Within isotropic Eliashberg theory in r2SCAN, Nb5Ba2O9 (P4/mmm, No. 123) is found to have a superconducting T_c within the isotropic approximation to Eliashberg theory of 0.0 K.
Within r2SCAN+rVV10, Tl2GeSe3 (P-1, No. 2) is found to have an average volume per atom of 29.1 Å³ per atom.
ordered ZnSn0.5Ge0.5N2 (Pmn21, No. 31) was studied in r2SCAN, where its bulk modulus equals 169 GPa.
A (10-12) slab of GaInZn2O5 (P63/mmc, No. 194) was studied in r2SCAN, where its γ_surf equals 1.31 J/m².